DFT results

Task: estimate the LDA result for CoTe (cobalt(II) telluride) [P4/nmm].
Answer: density of states N(E) averaged over approximately E_F ± 0.4 eV 0.965 states/eV per atom

Q: What does PBEsol give for a neutral vacant aluminum site (Va_Al) (site 1 of 4) in InAl2N2As [Cm] (calculated in a cell of 36 atoms) (remark: doubtful: a label or description may not fit the structure that was computed)?
A: The density of states N(E) averaged over approximately E_F ± 0.4 eV is 0.098 states/eV per atom.